The (100) surface of Ta3Mo5 [I4mm] (6.7 Å film) was studied in r2SCAN, where its surface energy equals 3.08 J/m².
Experimentally, Ta (bcc, Im-3m) has a work function of 4.1 eV (average apparent electron work function). The (311) surface of Ta [Im-3m] (5.4 Å film) was studied in vdW-DF2, where its work function equals 4.20 eV.
Within HSE06, Bi on the Sb site in rhombohedral NiSnSb [R-3m] (1 out of 8) is found to have a density of states within about 0.4 eV of the Fermi level of 0.393 states/eV per atom.
Within PBEsol, Pt on the Rh site in tetragonal TaRh<sub>2</sub>Zn [I4/mmm] (1 out of 16) is found to have a substitution energy of -0.14 eV.
Within optB88-vdW, Ta on the Ti site in cubic Ti<sub>6</sub>Ir<sub>7</sub>Al<sub>16</sub> [Fm-3m] (1 out of 6) (remark: doubtful: it includes the strain energy of another functional's geometry) is found to have a substitution energy of 0.30 eV.
hexagonal Hf<sub>3</sub>Ti<sub>3</sub>Ge<sub>2</sub>Si [P-62m] was studied in PET-OMat-S (machine-learned potential), where its shear modulus (Hill average) equals 75.90 GPa, its Young's modulus (Hill average) equals 192.0 GPa, its elastic constant C11 equals 229.8 GPa, its elastic constant C12 equals 89.50 GPa, its elastic constant C13 equals 96.26 GPa and its elastic constant C33 equals 200.7 GPa.
monoclinic Pd<sub>4</sub>Au<sub>2</sub>Cu<sub>5</sub> [C2/m] was studied in EAM (force field), where its shear modulus (Hill average) equals 37.38 GPa, its Young's modulus (Hill average) equals 103.3 GPa, its Poisson's ratio (Hill average) equals 0.382, its longitudinal speed of sound in a polycrystal equals 3.994 km/s, its transverse speed of sound in a polycrystal equals 1.743 km/s and its elastic Debye temperature equals 243.4 K.
Measurements on undoped GeO2 (rutile, P42/mnm) find a band gap of 4.68 eV. Within r2SCAN, Pb on the Ge site in alpha-PbO2-type germanium oxide (1 out of 8) is found to have a calculated widest gap near the Fermi level of 2.025 eV and a calculated gap between filled and empty levels of 2.025 eV.